First-principles data

| Crystal | System | Functional | Remark | ΔE$_{seg}$ from a substitutional site in bulk NiAl (negative = attractive) [eV] |
|---|---|---|---|---|
| Al_Ni substitutional defect at the Σ9 (221)[1$\bar{1}$0] symmetric tilt GB in NiAl (CsCl type) | substituting on the most compressed Ni site, one antisite atom per 0.74 nm² | DFT (r2SCAN) | not checked against measurements | -1.22 |